DFT results

HfCl4 adsorbed on a full inhibitor layer of acetic acid (bound by AcOH + OH* → C2H3O2* + H2O; 0.7 per nm²) on methylated a-SiO₂ representing SiOCH, with surface densities of 2.8 nm⁻² for Si-CH₃ and 1.4 nm⁻² for OH (slab cell with a surface area of 1.45 nm²) was studied in transition-state theory on ωB97M-V//r²SCAN+rVV10 (remark: not checked against measurements; one patch of a glass that a learned potential made; the slab may have a lower form; with estimated vibrations), where its Arrhenius activation energy of molecular desorption (250 °C) equals 1.05 eV, its log10 of the rate constant of molecular desorption in s⁻¹ (150 °C) equals 4.5, its log10 of the rate constant of molecular desorption in s⁻¹ (250 °C) equals 6.9 and its log10 of the rate constant of molecular desorption in s⁻¹ (350 °C) equals 8.6.